When RbFeTe₂ in C2/c is calculated with DFT (PBE), the length of lattice vector a is 8.041 angstrom, the length of lattice vector b is 13.02 angstrom and the lattice constant c is 5.981 angstrom.